Simulation summary

crystal  symmetry  method  remark  result
CoPtO2  R-3m  r2SCAN+SOC + Boltzmann transport  the same calculation in r2SCAN missed its lab check  electrical resistivity due to phonon scattering at 295 K, current along a 2.20 micro-ohm cm; electron-phonon resistivity at 295 K along [001] 5420 micro-ohm cm; ρ_ph,avg at 295 K (average over directions) 3.30 micro-ohm cm
LiRh₃  No. 44  RPBE + Boltzmann transport  the same calculation in r2SCAN missed its lab check  electrical resistivity due to phonon scattering at 295 K, current along a 8.85 micro-ohm cm; electron-phonon resistivity at 295 K along [010] 21.3 micro-ohm cm; electron-phonon resistivity at 295 K along [001] 14.0 micro-ohm cm; ρ_ph,avg at 295 K (average over directions) 13.0 micro-ohm cm